Simulation summary

Cr2LaSiGeC (space group P4mm, tetragonal); WC; calculated bandgap: 0.00 eV
ZrAl2BaO6 (space group P21/c, monoclinic), at 2.5 GPa; r2SCAN; hole conductivity effective mass (directional harmonic mean): 1.500 m₀
TiNi3 (space group Pmmn); BEEF-vdW; formation energy: -0.42 eV atom⁻¹; vs lab value: TiNi3 (D024, P63/mmc): formation enthalpy = -140 kJ/mol
Ti4MnAg3 (space group P4/mmm); PBEsol+DMFT; largest lasting magnetic moment of any d shell in the paramagnetic regime: 0.623 μ_B; instantaneous d-shell moment (maximum over sites): 1.807 μ_B; mass enhancement factor: 1.484
MnCo2Ga3 (space group P4/mmm), at 8 GPa; BEEF-vdW; near-Fermi-level density of states (DOS, window half-width ≈ 0.2 eV): 0.413 states/eV per atom; spin polarization near the Fermi level: -4.69 %; highest spin magnetic moment among all atomic sites: 2.230 μ_B
Zr2Ag2Ga3Sn (space group Fmmm); LDA; near-Fermi-level density of states (DOS, window half-width ≈ 0.2 eV): 0.387 states/eV per atom
SnMg2Si2O8 (space group C2/m, monoclinic); PBEsol; formation energy: -2.53 eV atom⁻¹
dimanganese nitride (Mn2N) (space group Pnnm, orthorhombic), +2% biaxial strain in the (001) plane; r2SCAN; near-Fermi-level density of states (DOS, window half-width ≈ 0.2 eV): 0.446 states/eV per atom; spin polarization near the Fermi level: 17.35 %; highest spin magnetic moment among all atomic sites: 2.720 μ_B; E(ε) − E(0): 10.60 meV atom⁻¹; avg. in-plane stress (+ = tension): 8.401 GPa; vs lab value: unstrained Mn2N (orthorhombic, Pbcn): ordered moment = 1.6 μB (for Mn, 120 K)